First-principles data

At the HSE06 level, a substitutional Re impurity at the Al site in alpha-aluminium oxide (+1 charge state with 3 unpaired e⁻) shows an on-site force constant of Re along the softest direction of 41.3 eV/Å², a middle eigenvalue of the on-site force-constant matrix of Re of 46.1 eV/Å² and a largest eigenvalue of the on-site force-constant matrix of Re of 46.1 eV/Å².

At the PBEsol level, a substitutional Re impurity at the Si site in zinc-blende Ge0.5Si0.5 (ordered cell, defect charge -1) shows an isotropic on-site force constant of Re of 20.8 eV/Å².